Computed values

Calculations on Ag₃PtRh₃O₈ (space group C2/m) with r2SCAN yield a valence-band separation E_v1 − E_v2 of 0.09 eV. With r2SCAN+U+rVV10, we obtain for NaLiCoCl₄ (space group C2) a N_v at 300 K of 1.1e+20 cm^-3, a separation of the two highest valence bands in the VBM spin channel of 0.14 eV and an energy separation between the spin-up and spin-down valence-band maxima of 0.05 eV. Calculations on K₃SmHo₂Te₆ (space group C2/m) with r2SCAN+rVV10 shifted to the HSE06 gap (remark: 4f levels left out) yield a theoretical onset–gap separation (E_onset − E_gap) of 0.96 eV, an optical absorption edge at 10 μm⁻¹ (direct transitions only) of 2.94 eV, a direct contribution to the absorption coefficient at 589 nm of 0.00 per μm and an ideal solar cell efficiency for a 0.5 μm thick absorber with direct absorption only of 4.0 %. With r2SCAN+U, we obtain for AgCuF₄ (space group P2₁/c) a ⟨V_Bader⟩(Ag) of 15.9 Å^3, a ⟨V_Bader⟩(Cu) of 9.1 Å^3 and a ⟨V_Bader⟩(F) of 13.6 Å^3. With r2SCAN+rVV10, we obtain for Rb₂NaScSb₂ (space group Ibam) a Sb 5p orbital occupancy per atom of 4.5 and a mean energy of the filled antimony 5p states measured from the valence band edge of -1.18 eV. With r2SCAN+rVV10, we obtain for ordered Hg₀.₅Zn₀.₅Se (space group I-42d) a compression modulus of 60 GPa. Calculations on CsKNaSb (space group P-3m1) with r2SCAN+rVV10 shifted to the HSE06 gap yield a theoretical onset–gap separation (E_onset − E_gap) of 0.23 eV, an optical absorption edge at 10 μm⁻¹ (direct transitions only) of 1.93 eV, a direct contribution to the absorption coefficient at 589 nm of 26 per μm and an ideal solar cell efficiency for a 0.5 μm thick absorber with direct absorption only of 25.1 %. With HSE06, we obtain for C₁₃H₁₅O₄P (space group P2₁) a theoretical minimum direct band gap of 3.87 eV and a bandgap calculated with spin–orbit coupling (SOC) of 3.83 eV. Calculations on Bi6Ti3TeO18 (space group P1) with r2SCAN yield a Te 5s orbital occupancy per atom of 0.7, a mean energy of the filled tellurium 5s states measured from the valence band edge of -9.65 eV, a Te 5p orbital occupancy per atom of 1.2, a mean energy of the filled tellurium 5p states measured from the valence band edge of -5.67 eV, an O 2p orbital occupancy per atom of 5.0 and a mean energy of the filled oxygen 2p states measured from the valence band edge of -2.42 eV. Calculations on ZrPdIn₂ (space group Cmcm) with r2SCAN yield a V/N of 20.3 Å3/atom. With r2SCAN, we obtain for Sc₂Mn₂C₃ (space group C2/m) a N(E_F) of 0.34 per eV per atom. With r2SCAN+rVV10, we obtain for C₆H₅ClN₆ (space group Pc) a ΔE_hull of 253 meV atom⁻¹, an E_coh per atom of 4.92 eV per atom and a theoretical density of 1.69 g cm⁻³.